Crystal & System & Functional & Remark & Switching barrier [meV per formula unit] \\
\hline
oxygen-doped wurtzite AlN (6.25% of the anion sites) with 2.08% compensating cation vacancies & stress-free conditions, Al47N45O3 computational cell, concerted polarization reversal of the whole cell via the layered hexagonal geometry & HSE06 on r2SCAN+rVV10 geometries & not checked against measurements & 205.2 \\